DFT results

Q: What does AM05 give for LaIn2BiSe4 in P2/m?
A: The optical absorption threshold at 10 per micron is 1.376 eV, the reflectance (589 nm) is 48.12 %, the refractive index at 589 nm is 4.518, the optical constant k at λ = 589 nm is 2.094, the refractive index at 193 nm is 0.798 and the optical constant k at λ = 193 nm is 1.762.